Calculations on Zn3Ge [P63/mmc] (on the lattice of Cu3Ge) with AM05 yield an electronic density of states near the Fermi level (within about 0.2 eV) of 0.316 states/eV per atom.

With MACE-MPA-0 (machine-learned potential), we obtain for tetragonal FeNb3 [No. 123] a formation energy of 0.02 eV/atom.

Calculations on triclinic Ga4AlNP4 [No. 1] with DD-RSH-CAM yield a calculated direct band gap of 2.453 eV.

Calculations on VNiPd [Pmmn] with PET-OMat-S (machine-learned potential) yield a compression modulus of 191 GPa.